Calculated properties

Q: What does r²SCAN+rVV10 shifted to the HSE06 gap give for C10H12N2O3S in P-1, triclinic?
A: The refractive index at 589 nm in a direction 34° from the b axis is 1.55, the principal index of refraction at λ = 589 nm with vibration direction 29° from c is 1.90 and the RI at 589 nm (vibration direction 40° from a) is 2.50.

Q: What does r²SCAN+rVV10 shifted to the HSE06 gap give for Sc2Te5O13 in P-1, triclinic?
A: The principal index of refraction at λ = 589 nm with vibration direction 41° from c is 2.17, the refractive index at 589 nm in a direction 41° from the b axis is 2.21 and the RI at 589 nm (vibration direction 37° from a) is 2.24.